Calculated properties

- NH2 adsorbed on the Rh(211) surface with 1.7 preadsorbed acetylacetonate ligands per nm², 1.78 nm² cell, acac: acetylacetonate: rev-vdW-DF2 closest N(ads)–Rh(surf) contact 2.05 Å, N-H bond length of the adsorbed species 1.02 Å